Calculated properties

With ωB97X-D3(BJ), we obtain for gaseous NClBr2⁻ (doublet, anion of: dibromochloroamine) a N-Cl distance of 1.720 Å, a shortest N-Br distance (center to ligand) of 1.889 Å, a longest N-Br distance (center to ligand) of 2.671 Å, a Br-N-Br angle of 103 degrees, a smallest Br-N-Cl angle of 104 degrees and a largest Br-N-Cl angle of 108 degrees.
Calculations on gaseous NCl2 with PBE0-D3(BJ) yield a N-Cl distance (centre to ligand) of 1.685 Å, an intrinsic atomic orbital charge on the central N of -0.32 e and a Bader charge on the central N of -0.24 e.
With ωB97X-D3(BJ), we obtain for gaseous NClBr2 (name: dibromochloroamine) a N-Cl distance of 1.730 Å, a N-Br distance (center to ligand) of 1.891 Å, a Br-N-Br angle of 109 degrees and a Br-N-Cl angle of 109 degrees.